Ga2AlP3 (No. 9) by MS2 => computed E_gap 1.9 eV
W3PtS2Se6 (P3m1), +4.5% shear strain between [1-100] and [0001] by GFN1-xTB (tight binding) => DOS within ~0.4 eV of E_F 0.216 states/eV per atom
Li2CuBi (No. 225) by vdW-DF-cx => computed E_gap 0.0 eV
Fe3Co5 (No. 25) by PET-OMat-S (machine-learned potential) => formation energy from the elements 0.0 eV per atom